According to r²SCAN+U, monoclinic La7Cu16TaO32 (P2) (remark: the magnetic order is undecided) has a largest atomic moment of 0.62 μB, a magnetisation of 0.18 T, a size of the spin polarisation at Fermi level of 100 % and a lead of parallel spins over the best other order of 2 meV per magnetic atom.
At the r2SCAN meta-GGA level, NaBiNi2Te2 (P63/mmc) shows a volume of 22.5 Å³ per atom.
At the r2SCAN meta-GGA level, WMoOsB (Cmc21) shows a shear modulus of 153 GPa and a Young's modulus of 400 GPa.
At the r2SCAN meta-GGA level, cubic Na3BiO3 (I-43m) shows a formation energy of -1.56 eV per atom.
According to r2SCAN meta-GGA, tetragonal Ca3Pd15Bi2 (P4/mmm) has a bulk modulus of 121 GPa.
According to r2SCAN meta-GGA, La15MoO16Se3S8Cl (Pm) has a formation energy of -3.00 eV per atom.
According to r2SCAN meta-GGA, RbHg4In2Ga3Se6S6 (P1) has a shear modulus of 15 GPa and a Young's modulus of 38 GPa.
At the r2SCAN meta-GGA level, orthorhombic LiBa2InTe3 (Cmce) shows a volume of 37.2 Å³ per atom.
At the r²SCAN+rVV10 level, the (011) surface of Cs2NaTaSe4 (Fddd) shows an ionization potential of 4.66 eV.
At the r2SCAN meta-GGA level, Sc5In7Sn8 (I4/m) shows a volume of 23.4 Å³ per atom.
According to a hydrogen-like model (on r²SCAN+rVV10's band mass), As on the Te site (AsTe) in wurtzite beryllium telluride (remark: a hydrogen-like estimate) has a defect's acceptor level, above the valence-band top of 0.12 eV and a defect's deepest level, from the nearer band edge of 0.12 eV.
According to r2SCAN meta-GGA, trigonal Ta4C3Sb2 (P-3m1) has a formation energy of -0.48 eV per atom.
At the r²SCAN+rVV10 level, NiSn3As4 (I-42m) shows a net magnetic moment of 0.00 μB per atom.
At the r²SCAN+rVV10 level, tetragonal SrLa2Ni2B2ON2 (I4/mmm) (remark: the magnetic order is undecided) shows a largest atomic moment of 0.25 μB, a magnetisation of 0.05 T, a size of the spin polarisation at Fermi level of 4 % and a lead of parallel spins over the best other order of 0.0 meV per magnetic atom.
According to r²SCAN+U, monoclinic MoTeO6 (P21/c) has a bulk modulus of 83 GPa.
At the r2SCAN meta-GGA level, orthorhombic Zr3Zn2Si3 (Pmma) shows a density of 5.98 g/cm³, an energy above competing phases of 72 meV/atom, a cohesive energy of 4.92 eV/atom and a states at Fermi level of 0.33 per eV per atom.